Calculated properties

[DFT (PBE)] Mg2Zn3SeTe4 (R3m): electron effective mass m* = 0.11 m_0
[rev-vdW-DF2] B₆N₅P (R32, rhombohedral), at 1 GPa: electron effective mass m* = 0.69 m_0